| compound | symmetry | system | theory | remark | E_form [eV/atom] |
|---|---|---|---|---|---|
| Fe1 Ge1 Si1 | Ima2, no. 46 | - | GGA-PBE | - | -0.14 |
| Ni1 W1 | R-3m, no. 166 | - | r²SCAN | doubtful: it includes the strain energy of another functional's geometry | 0.32 |
| Nb1 Si8 Ta2 Ti1 | Pmm2, no. 25 | - | revTPSS | doubtful: it includes the strain energy of another functional's geometry | -0.50 |
| Se2 Ti1 | - | atomically thin sheet | GGA-PBE | doubtful: it includes the strain energy of another functional's geometry | -1.10 |